Simulation summary

| crystal | system | theory | remark | result |
|---|---|---|---|---|
| non-crystalline InGaZnO$_4$ formed by cooling at 270 kelvin per picosecond | Zn atom (bonded to 4 O; 2.64 Å from the defect) at an O vacancy (charge 0; the missing O was bonded to 1 In, 1 Ga and 2 Zn; nearest metals Ga at 1.5 Å, Zn at 1.8 Å, In at 2.3 Å, Zn at 2.6 Å and Ga at 3.4 Å) | DFT (r2SCAN) | such values missed their lab check; a learned potential made the glass; the structure isn't a minimum in HSE06; includes a lasting rearrangement of the glass | ⁶⁷Zn C_Q 42.0 MHz; electric field gradient asymmetry parameter 0.85 |
| a-In–Ga–Zn–O with cation ratio In:Ga:Zn = 1:1:4 | Zn atom (bonded to 4 O; 3.57 Å from the defect) at an O vacancy holding one H (charge -1; as H on metal; the missing O was bonded to 1 In, 1 Ga and 1 Zn; nearest metals Ga at 2.0 Å, In at 2.1 Å, Zn at 2.4 Å, In at 3.2 Å and Zn at 3.5 Å) | HSE06 on r2SCAN geometries | such values missed their lab check; a learned potential made the glass; it may ionize in a larger cell; metals trap two of the electrons, and in HSE06 such forms are almost never as stable as charge +1 | ⁶⁷Zn C_Q -9.6 MHz |